DFT results

We ran r²SCAN on a neutral Mg vacancy (site 3 of 4) in Mg4CdSe5 (Cm) (30-atom cell) and found that its mean outward displacement of first-shell atoms from the defect site is 0.031 Å and its maximum atomic displacement in the host lattice is 0.045 Å.
When a neutral B vacancy defect in YB6 (Pm-3m) (28-atom cell) is calculated with r²SCAN, the mean outward displacement of first-shell atoms from the defect site is -0.059 Å and the maximum atomic displacement in the host lattice is 0.106 Å.
We ran r²SCAN on a neutral Cu vacancy defect (8-fold site) in Cu3Se2 (Cm) (30-atom cell) and found that its mean outward displacement of first-shell atoms from the defect site is 0.004 Å and its maximum atomic displacement in the host lattice is 0.128 Å.
When a neutral Al vacancy in Mg7Al (P-6m2) (48-atom cell) is calculated with GGA-PBEsol, the mean outward displacement of first-shell atoms from the defect site is 0.004 Å and the maximum atomic displacement in the host lattice is 0.027 Å.
When a neutral S vacancy defect (site 3 of 7) in WNb3S7Se (P3m1) (36-atom cell) is calculated with PBE+D3(BJ), the mean outward displacement of first-shell atoms from the defect site is 0.183 Å and the maximum atomic displacement in the host lattice is 0.446 Å.
We ran r²SCAN on a neutral N vacancy defect (next to 1 Mg) in Sr4MgZnN4 (Cmmm) (30-atom cell) and found that its mean outward displacement of first-shell atoms from the defect site is 0.027 Å and its maximum atomic displacement in the host lattice is 0.173 Å.
When a neutral Y-on-Tl antisite in TlYS2 (R-3m) (28-atom cell) is calculated with r²SCAN, the mean outward displacement of first-shell atoms from the defect site is -0.203 Å and the maximum atomic displacement in the host lattice is 0.212 Å.
When a neutral Se vacancy defect (next to 3 Mo) in WMoSe4 (P-6m2) (24-atom cell) is calculated with PBE+D3(BJ), the mean outward displacement of first-shell atoms from the defect site is -0.046 Å and the maximum atomic displacement in the host lattice is 0.055 Å.
When a neutral Hf vacancy in Hf2Zr3N5 (C2/m) (30-atom cell) is calculated with GGA-PBE, the mean outward displacement of first-shell atoms from the defect site is 0.102 Å and the maximum atomic displacement in the host lattice is 0.104 Å.
When a neutral N vacancy defect (next to 2 Mo and 4 W) in WMoN2 (Pmm2) (32-atom cell) is calculated with GGA-PBE, the mean outward displacement of first-shell atoms from the defect site is -0.026 Å and the maximum atomic displacement in the host lattice is 0.057 Å.
We ran GGA-PBEsol on a neutral As-on-Bi antisite in BiInAsSb (R3m) (28-atom cell) and found that its mean outward displacement of first-shell atoms from the defect site is -0.221 Å and its maximum atomic displacement in the host lattice is 0.259 Å.
When a neutral Al-on-Ga antisite (site 1 of 2) in InGa2AlSb4 (P1) (32-atom cell) is calculated with r²SCAN, the mean outward displacement of first-shell atoms from the defect site is 0.011 Å and the maximum atomic displacement in the host lattice is 0.015 Å.
When a neutral Te vacancy defect (3-fold site) in Sb2Te3 (R-3m) (under -1% of biaxial strain in the (0001) plane, 35-atom cell) is calculated with PBE+D3(BJ), the mean outward displacement of first-shell atoms from the defect site is -0.205 Å and the maximum atomic displacement in the host lattice is 0.221 Å.
We ran PBE+D3(BJ) on a neutral Br vacancy (site 4 of 4) in HfZrBr8 (P2) (30-atom cell) and found that its mean outward displacement of first-shell atoms from the defect site is 0.342 Å and its maximum atomic displacement in the host lattice is 0.435 Å.
When a neutral N-on-C antisite in Ti2HfCN2 (P3m1) (24-atom cell) is calculated with GGA-PBE, the mean outward displacement of first-shell atoms from the defect site is 0.014 Å and the maximum atomic displacement in the host lattice is 0.025 Å.
We ran GGA-PBEsol on a neutral Si vacancy in alpha-cristobalite SiO2 (P41212) (24-atom cell) and found that its mean outward displacement of first-shell atoms from the defect site is -0.211 Å and its maximum atomic displacement in the host lattice is 0.562 Å.
When a neutral Si vacancy defect (site 3 of 3) in MoSi3C4 (P3m1) (32-atom cell) is calculated with r²SCAN, the mean outward displacement of first-shell atoms from the defect site is 0.182 Å and the maximum atomic displacement in the host lattice is 0.224 Å.
We ran GGA-PBE on a neutral P-on-Sb antisite in In4Sb2AsP (P-42m) (32-atom cell) and found that its mean outward displacement of first-shell atoms from the defect site is -0.202 Å and its maximum atomic displacement in the host lattice is 0.203 Å.
When a neutral Mg vacancy defect in MgAl3B8 (P6/mmm) (48-atom cell) is calculated with GGA-PBE, the mean outward displacement of first-shell atoms from the defect site is 0.006 Å and the maximum atomic displacement in the host lattice is 0.048 Å.
When a neutral Au vacancy defect in Ta5AuS (F-43m) (28-atom cell) is calculated with GGA-PBE, the mean outward displacement of first-shell atoms from the defect site is -0.023 Å and the maximum atomic displacement in the host lattice is 0.159 Å.
We ran PBE+D3(BJ) on a neutral S-on-Se antisite (site 4 of 4) in WSSe (P3m1) (36-atom cell) and found that its mean outward displacement of first-shell atoms from the defect site is -0.030 Å and its maximum atomic displacement in the host lattice is 0.031 Å.
When a neutral Cd vacancy defect in CdS (I-4m2) (under +2% of biaxial strain in the (001) plane, 32-atom cell) is calculated with GGA-PBE, the mean outward displacement of first-shell atoms from the defect site is -0.016 Å and the maximum atomic displacement in the host lattice is 0.071 Å.
We ran GGA-PBE on a neutral N vacancy defect (site 2 of 4) in ZnIn6GeN8 (P3m1) (32-atom cell) (remark: doubtful: the result may have an error that comes from the set-up or the analysis) and found that its mean outward displacement of first-shell atoms from the defect site is 0.010 Å.
When a neutral O vacancy (site 2 of 2) in anhydrite (CaSO4) (Cmcm) (36-atom cell) is calculated with GGA-PBEsol, the mean outward displacement of first-shell atoms from the defect site is -0.203 Å and the maximum atomic displacement in the host lattice is 0.211 Å.